Computed values

Compound & Space group & Case & Functional & Remark & Result \\
\hline
(010)-oriented orthorhombic MoPd5 surface & Cmmm & film thickness 5.8 Å & HSE06 & - & density of states within about 0.2 eV of the Fermi energy 0.634 states/eV per atom \\
(100)-oriented monoclinic Zr3Nb2N5 surface & C2/m & film thickness 13.8 Å & r2SCAN+D3(BJ)-ATM+SOC & - & density of states within about 0.2 eV of the Fermi energy 0.400 states/eV per atom \\
L12 PtNi3 & Pm-3m & - & WC & - & density of states within about 0.2 eV of the Fermi energy 1.573 states/eV per atom; ⟨vF⟩ 2.625 10⁵ m/s; spin polarization near the Fermi level -66.12 %; largest single-site spin moment (m_max) 0.711 Bohr magnetons \\
(001)-oriented tetragonal CaIn2Ir4Sn4 surface & I-42m & film thickness 14.5 Å & optB88-vdW & - & density of states within about 0.2 eV of the Fermi energy 0.447 states/eV per atom \\
Ba6O5F & C2/m & (010) surface, 17.4 Å film & r²SCAN & - & density of states within about 0.2 eV of the Fermi energy 0.281 states/eV per atom \\
(101)-oriented tetragonal CaCu8As4 surface & I4/m & film thickness 10.7 Å & optPBE-vdW & - & density of states within about 0.2 eV of the Fermi energy 0.406 states/eV per atom \\
monoclinic NiCu2Sn4 & C2/m & - & TM & - & density of states within about 0.2 eV of the Fermi energy 0.342 states/eV per atom \\
Zr2PdH2 & - & (100) film, about 8 Å thick & HSE06 & - & density of states within about 0.2 eV of the Fermi energy 0.599 states/eV per atom \\
(0001)-oriented hexagonal Mg2PtAl surface & P63/mmc & film thickness 12.9 Å & HSE12 & - & density of states within about 0.2 eV of the Fermi energy 0.231 states/eV per atom \\
(100)-oriented tetragonal YCu4Zn2 surface & I4/mmm & film thickness 15.9 Å & N12 & - & density of states within about 0.2 eV of the Fermi energy 0.408 states/eV per atom \\
(11-20)-oriented trigonal SrCaAu2Ga2 surface & P-3m1 & film thickness 4.6 Å & GGA-PBEsol & doubtful & density of states within about 0.2 eV of the Fermi energy 0.664 states/eV per atom \\
(100)-oriented monoclinic Nb4Ru5Ni surface & C2/m & film thickness 13.4 Å & LDA & - & density of states within about 0.2 eV of the Fermi energy 0.775 states/eV per atom \\
(110)-oriented monoclinic Ba4PtAg2 surface & C2/m & film thickness 9.0 Å & HSE06 & - & density of states within about 0.2 eV of the Fermi energy 0.593 states/eV per atom \\
(010)-oriented orthorhombic CaLaNiCu surface & Amm2 & film thickness 7.9 Å & MS0 & - & density of states within about 0.2 eV of the Fermi energy 0.859 states/eV per atom \\
AgZnTe2 & I-42d & - & GGA-PBEsol & - & density of states within about 0.2 eV of the Fermi energy 0.625 states/eV per atom \\
tetragonal MgY3Ir2 & P4/mmm & - & r2SCAN+rVV10 & - & density of states within about 0.2 eV of the Fermi energy 0.541 states/eV per atom \\
(100)-oriented tetragonal LaPd4Sn2 surface & P42/mnm & film thickness 8.0 Å & WC & - & density of states within about 0.2 eV of the Fermi energy 0.515 states/eV per atom \\
Mg3Zr4 & - & (101) film, about 9 Å thick ({771} on the underlying cubic axes), with In for the outermost Mg & r²SCAN & - & density of states within about 0.2 eV of the Fermi energy 0.962 states/eV per atom \\
(010)-oriented orthorhombic NbRu3Ni2Al4 surface & Amm2 & film thickness 6.3 Å & r2SCAN-L & - & density of states within about 0.2 eV of the Fermi energy 0.666 states/eV per atom \\
(110)-oriented cubic Y2CoZn surface & Fm-3m & film thickness 9.6 Å & LDA & - & density of states within about 0.2 eV of the Fermi energy 0.973 states/eV per atom \\
Pd6Ag5Bi & Cmmm & (010) surface, 12.5 Å film & HSE06 & - & density of states within about 0.2 eV of the Fermi energy 0.204 states/eV per atom \\
(110)-oriented tetragonal TaPd surface & P4/nmm & film thickness 9.3 Å & MGGAC & - & density of states within about 0.2 eV of the Fermi energy 0.758 states/eV per atom \\
cubic MoMnIrSi & F-43m & - & GGA-PBEsol & - & density of states within about 0.2 eV of the Fermi energy 0.316 states/eV per atom; ⟨vF⟩ 3.543 10⁵ m/s; spin polarization near the Fermi level 29.10 %; modulus of rigidity (Hill average) 114.3 GPa; aggregate Young's modulus Y (VRH) 300.1 GPa; C11 393.0 GPa \\
ZrSnS2Se2 & C2/m & sheet, 1 layer & LDA & - & density of states within about 0.2 eV of the Fermi energy 0.196 states/eV per atom \\